DFT results

## conversion of Br₂ and Cd(OH)(SH)(H₂O)₂ to SHBr and CdBr(OH)(H₂O)₂ in an aqueous medium, in pure water, 1 M undissociated molecules, continuum solvation only
ωB97M-V/SMD//B3LYP-D4 results
remark: checked against only a few measurements
free energy of reaction ΔGr (T = 25 °C): -94.4 kJ mol⁻¹
electronic reaction energy: -97.2 kJ mol⁻¹